Simulation summary

Q: What does r2SCAN+rVV10 give for a surface Zn atom (bonded to 4 O, and to Ti of the adsorbate; 1.4 Å below the adsorbate-free surface's top heavy atom) beside the adsorbed product of the step Ti(OiPr)4 → Ti(OiPr)3* + OiPr* on bare (101̄0) facet of hexagonal wurtzite ZnO (coverage 0.75 per nm²) (remark: the product may have lower forms)?
A: The distance from Zn to its nearest bonded O neighbour is 1.85 angstrom, the maximum Zn–O bond length is 2.04 angstrom and the Zn–Ti bond length to the adsorbate is 2.62 angstrom.